CdSnMg2O4 (Pmm2)
functional: r2SCAN+rVV10
energy of formation: -1.81 eV per atom